Q: What does r²SCAN ΔSCF on r²SCAN+rVV10 geometries give for a Br atom (in Br3Hf; bonded to Hf; accepting an H bond from O; Br-Hf 2.61 Å) of the adsorbed product of the step O-H* + HfBr4 → O-HfBr3* + HBr on hydroxylated α-Al2O3(0001), with 15.3 bridging OH per nm² (coverage 0.73 per nm²) (remark: not checked against measurements; the product may have lower forms)?
A: The Br 3d5/2 XPS chemical shift referenced to the Br atom bonded to Hf in the free HfBr4 molecule is -3.48 eV, the Br 3d5/2 XPS shift due to initial-state effects, relative to Hf-bound Br in HfBr4 vapor is -2.71 eV and the screening term in ΔEB(Br 3d5/2) relative to Hf-bound Br in HfBr4(g) is -0.77 eV.

Q: What does LAK on r²SCAN geometries give for an O atom (bonded to 2 In and 1 Ga; 1.66 Å from the defect) at interstitial H (charge +1; as a hydroxyl; nearest metals In at 2.7 Å, Ga at 2.7 Å, In at 2.7 Å, In at 2.8 Å and In at 2.9 Å) in amorphous indium gallium zinc oxide with an atomic ratio of In:Ga:Zn = 4:1:1 (remark: such values missed their lab check; a learned potential made the glass)?
A: The ¹⁷O quadrupole coupling constant (C_Q) is 2.57 MHz.

Task: estimate the r²SCAN+rVV10 result for 3R-stacked bilayer MoS2 (AbA BcB) (bottom-up stacking notation, uppercase anions).
Answer: interlayer spacing d (between the facing atomic planes) 3.111 Å, electrostatic potential jump from the vacuum below to the vacuum above -54.0 mV, ω_shear (rigid layers) 21.1 cm-1, rigid-layer LBM frequency 35.9 cm-1 and valence band splitting at the K point (top two bands) 58 meV

Q: What does rev-vdW-DF2//r²SCAN+rVV10 give for HfCl4 adsorbed on a full inhibitor layer of HCOOH (bound by HCOOH → CHO2* + ½ H2; 7.6 per nm²), less one molecule per cell, on bare (0001) face of ruthenium (1.57 nm² supercell) (remark: not checked against measurements; the inhibitors move aside, over an unknown barrier)?
A: The molecular ΔE_ads (negative for binding) is -1.62 eV.

Task: estimate the LDA on rescaled PBEsol geometries result for the step along [010] on the Al-ended (100) surface of ruthenium aluminide (RuAl) (Pm-3m, cubic) (single-height step on vicinal (501) with 14.9 Å wide terraces, no reconstruction, PBEsol lowest-energy edge at midpoint chemical potentials, minimum coordination number 6 at Al, 0.5 extra Al atoms per repeat unit with respect to the bulk and terraces) (remark: the same calculation in r2SCAN+rVV10 missed its lab check).
Answer: ledge energy per edge period with μ at the mean of its pure-element bounds 934 meV, step formation energy β per unit length (chemical potentials halfway between the elemental limits) 315.4 meV/Å, step energy per repeat unit under Ru-rich conditions (Δμ_Ru = 0 relative to elemental Ru) 1248 meV and step energy per repeat unit under Al-rich conditions (Δμ_Al = 0 relative to elemental Al) 620 meV

Task: estimate the rev-vdW-DF2 result for the reaction Al(CH3CH(CH2)CH3)3Cl* + TiCl3* → Al(CH3CH(CH2)CH3)2Cl* + Ti(CH3CH(CH2)CH3)Cl3* on Al-terminated γ-TiAl(110) (remark: this method missed its lab check).
Answer: ETS − EIS, with the reactants adsorbed separately as the initial state 0.59 eV

Q: What does r²SCAN+rVV10 give for Mn-doped polar orthorhombic HfO2 (Pca2₁) with Mn on 9.38% of cation sites and charge-compensating vacancies on 4.69% of O sites (unstressed, disorder represented by a single Hf29Mn3O61 quasirandom cell) (remark: not checked against measurements; the polar phase is strongly distorted; uncertain, as one strain is very soft)?
A: The BH is 199 GPa and the shear modulus (Voigt–Reuss–Hill average) is 84 GPa.

Task: estimate the ωB97M-V//ωB97X-D3(BJ) result for the gas-phase dissociative electron attachment e⁻ + WOCl4(NCMe) → WCl4(NCMe)⁻ + O (NCMe: acetonitrile) (remark: not checked against measurements).
Answer: thermodynamic energy threshold E_thr at 0 K 3.61 eV

Q: What does r²SCAN+rVV10 give for polar orthorhombic ZrO2 containing Sn on 6.25% of cation sites and uncompensated V_O on 1.56% of O sites (at zero stress, single quasirandom Zr30Sn2O63 supercell without domain walls, tensor axes: 1 long axis, 3 along P (P = 0 in fluorite)) (remark: not checked against measurements)?
A: The elastic constant C11 is 336 GPa, the elastic constant C22 is 359 GPa, the elastic constant C33 is 356 GPa, the elastic constant C23 is 116 GPa, the elastic constant C13 is 91 GPa and the elastic constant C12 is 125 GPa.

Q: What does ωB97M-V//ωB97X-D3(BJ) give for the gas-phase dissociation Sb(OEt)3 → Sb(OEt)2 + OEt (remark: not checked against measurements; a structure keeps a stray imaginary mode)?
A: The BDE at 0 K is 3.20 eV.

Task: estimate the r²SCAN+rVV10 result for the reaction Ge-O + H2 → Ge-H + H-O of one molecule with one Ge-O bond in amorphous GeO2 network (single site picked for low TS energy, d(Ge–O) = 1.77 Å, attacked Ge coordination 4 O, leaving O coordination 2 Ge, ∠Ge–O–Ge = 116°, results for the product) (remark: a learned potential made the glass; reducing the cations instead may be far more favourable).
Answer: partial charge of the attacked germanium from Bader analysis 2.17 e, Bader charge of the leaving oxygen -1.23 e, AIM charge on the attacking hydrogen atom from the reactant molecule -0.20 e and Bader charge of the transferred hydrogen 0.64 e

Task: estimate the ωB97X-D3(BJ) result for gaseous Pt(CO)2(SMe2)⁺ (doublet, cation of: dicarbonyl(dimethyl sulfide)platinum).
Answer: Hirshfeld spin population on the dimethyl sulfide ligand 0.23

Q: What does dielectric-dependent range-separated hybrid r²SCAN give for substitutional Mo on the W site in freestanding 2H-WSe2 monolayer (remark: a charge is only barely stable; such values missed their lab check)?
A: The (0/1−) defect level above the top of the valence band is 2.56 eV, the (0/1−) defect level below the bottom of the conduction band is 0.02 eV and the ε(0/-1) − E_vac is -3.21 eV.

Task: estimate the r²SCAN on r²SCAN+rVV10 geometries result for a free-standing (100) film of 6 cation layers cut from polar orthorhombic (Pca21) Hf0.5Zr0.5O2 (polar axis c, Hf and Zr in alternate planes, in-plane lattice relaxed, with areas as cut, bare, faces named by its polarization as cut) (remark: not checked against measurements; the film left that phase as it relaxed, and what it became depends on the search).
Answer: surface excess energy per unit area relative to the parent crystal, averaged over both sides 1.182 J/m2, relative energy with the bulk monoclinic (P21/c) phase set to zero 368.2 meV per cation and vacuum level on the side the polarization points toward minus that on the opposite side -0.01 eV

Task: estimate the RPBE//rev-vdW-DF2 result for Mo(110) slab with adsorbed atomic Br (remark: the same calculation in rev-vdW-DF2 missed its lab check on binding energies).
Answer: harmonic Gibbs free energy of adsorption at 10 Pa and 200 °C -2.44 eV, harmonic Gibbs free energy of adsorption at 10 Pa and 300 °C -2.23 eV and harmonic Gibbs free energy of adsorption at 10 Pa and 400 °C -2.02 eV

Q: What does DFT (r2SCAN) give for a platinum interstitial in 4H-silicon carbide (P63mc, hexagonal)?
A: The platinum Bader net charge at a total defect charge of +2 is -0.78 e, the platinum Bader net charge at a total defect charge of +1 is -1.01 e and the platinum Bader net charge at a total defect charge of 0 is -1.03 e.

Q: What does rev-vdW-DF2 give for Al(N(CH3)2)(acac) adsorbed on Al-terminated θ-CuAl2(001) (acac: acetylacetonate) (remark: this method missed its lab check)?
A: The ΔEf (vs. Al(s), CH4(g), H2O(g), NH3(g), H2(g)) is 3.17 eV.

Task: estimate the scalar-relativistic PBE0 result for an isolated neutral Ni–Ag atom pair (lowest-lying state found, measured from the free-atom dissociation limit) (remark: not checked against measurements).
Answer: pair interaction energy at an interatomic distance of 1.3 Å 34.97 eV, pair interaction energy at an interatomic distance of 1.4 Å 21.84 eV, pair interaction energy at an interatomic distance of 1.5 Å 13.31 eV, pair interaction energy at an interatomic distance of 1.6 Å 7.793 eV, pair interaction energy at an interatomic distance of 1.8 Å 1.932 eV and pair interaction energy at an interatomic distance of 2 Å -0.502 eV

Task: estimate the RPBE on r²SCAN geometries result for an additional copper atom in the amorphous TaB2 matrix (relaxed from the largest voids, site-averaged) (remark: not checked against measurements; a learned potential made the glass).
Answer: formation energy with μ_Cu = E(bulk Cu) 0.66 eV

Task: estimate the hybrid DFT (HSE06) result for a C dangling bond (backed by three Si, a C adatom over a second-layer C) near the interface of SiO2 on the polar faces of 4H-SiC (model 2) (0.4 Å deep in amorphous SiO2 measured from interface 1, SiO2 on the (0001) Si face of 4H-SiC) (remark: one site in one model; this method missed its lab check).
Answer: effective U for charge state 0 0.85 eV

Q: What does B2GP-PLYP-D3(BJ)//ωB97X-D3(BJ) give for the gas-phase dissociation EtNH2 → C2H5 + NH2 (parent molecule: ethylamine) (remark: not checked against measurements)?
A: The BDE at 0 K is 3.48 eV.

Task: estimate the r²SCAN + Boltzmann transport with a constant mean free path result for CaCdPb (P-62m, hexagonal) (r2SCAN-relaxed structure) (remark: this method missed its lab check; a component's sign depends on the scattering that is assumed).
Answer: normal Hall coefficient at 295 K (low field along a, negative for n-type conduction) -21.1 ×10⁻¹⁰ m³/C, low-field ordinary Hall coefficient RH at 295 K for B ∥ c -2.61 ×10⁻¹⁰ m³/C and ordinary RH at 295 K (low-field limit, directional average, negative if electron-like) -14.9 ×10⁻¹⁰ m³/C

Task: estimate the DFT (r2SCAN) result for a complex of a gallium monovacancy and fluorine on the oxygen site in monoclinic gallium oxide (most stable geometry for each charge state) (remark: not checked against measurements).
Answer: relaxation volume in charge state 0 -2.0 Å^3

Task: estimate the rev-vdW-DF2//r²SCAN+rVV10 result for the reaction Mo(NMe2)4 → C8H23MoN4* + H* (by C-H scission; Mo(NMe2)4 = tetrakis(dimethylamido)molybdenum) on bare C54-TiSi2(001) (1.57 nm² cell) (remark: r2SCAN+rVV10 missed its lab check on barriers; other bonds change too; the slab has a lower form).
Answer: activation barrier from the adsorbed state 0.71 eV and ETS relative to the separated reactants -3.56 eV